Computed values

According to LDA+U, MnPd2PtO6 (Cmmm) (-0.75% biaxial strain in the (001) plane) has a net magnetization of 0.48 μ_B/atom. At the BEEF-vdW level, VS2 (P63mc) (remark: doubtful: it relaxed to a cell whose proportions differ from the given one's by over 8%) shows a net magnetization of 0.19 μ_B/atom. According to TM, DyMn2Si2 (I4/mmm) has a net magnetization of 1.71 μ_B/atom. Experiment gives DyMn2Si2 (I4/mmm) a saturation moment per atom of 1.31 μB (ThCr2Si2 type, powder, 4.2 K, at 20 kOe, Faraday method). At the r2SCAN+SOC level, K2MoCl4Br2 (I4/mmm) shows a net magnetization of 0.22 μ_B/atom. According to PBEsol, Co4Al3GaGe4 (I4mm) has a net magnetization of 0.14 μ_B/atom. At the GAM level, Fe2Co3Pt (P4mm) shows a net magnetization of 1.99 μ_B/atom. According to PBEsol+SOC, Ti3Zn2Ge (P4/mmm) has a net magnetization of 0.09 μ_B/atom. At the vdW-DF2 level, Ge2RuNbO6 (R3) shows a net magnetization of 0.10 μ_B/atom.